Simulation summary

crystal	space group	case	method	remark	result
NbTlI3BrCl2	P1	(010) facet	r2SCAN+rVV10	may be polar	γ_surf 0.17 J m-2
1T-GeS2	P-3m1	-	G0W0 from r2SCAN (with r2SCAN's spin-orbit coupling added)	-	minimum vertical band gap from one-shot GW with spin-orbit coupling 2.13 eV; computed ΔEg (direct minus fundamental, SOC-corrected G0W0) 0.62 eV
Zn3Hg3Cs4Ge2Se12	C2/c	-	r2SCAN	-	incompressibility 26 GPa
PtVO4	Cmmm	-	r2SCAN+U	-	average volume per atom 10.4 Å³/atom
ErGa6	P4/nbm	-	r2SCAN	-	theoretical density 7.46 g/cm^3; decomposition energy (negative if stable) -6 meV atom⁻¹; total density of states (TDOS) at EF 0.14 per eV per atom
Ga12PtTb4	Im-3m	-	r2SCAN	-	incompressibility 90 GPa
InZn3Ge4O12	R3	-	r2SCAN, from the optical spectrum	-	free-carrier plasma frequency ωp 2.41 eV
pyrite-type NiAs2	Pa-3	-	r2SCAN	-	incompressibility 127 GPa
SeS	P3221	-	r2SCAN+D4	-	formation energy from the elements 0.05 eV/atom
Ti2NbSe	P4/nmm	-	r2SCAN	the magnetic order is undecided	magnetic moment 0.00 μB/atom
Ti4O5	I4/m	-	r2SCAN+U	-	G 100 GPa; elastic modulus 253 GPa
Al2S3	Cc	-	r2SCAN	-	G 26 GPa; elastic modulus 63 GPa
Zr12O23	P1	(20-1) facet	r2SCAN	-	γ_surf 1.16 J m-2
Mg8Cu2AgIn3	P4/mmm	spin-orbit: if heavy	phonons alone in r2SCAN, at 300 K	-	phonon contribution to the electrical resistivity at 300 K at the r2SCAN level, with any spin-orbit coupling (SOC) correction included 7.95 μΩ·cm; conduction-electron mean free path at 300 K calculated with r2SCAN plus any correction for spin-orbit interaction 15.0 nm
NaSc2Te4	P2/m	-	r2SCAN	-	formation energy from the elements -1.26 eV/atom
Ba3Si4H2	C2/c	(011) facet	r2SCAN	-	γ_surf 0.41 J m-2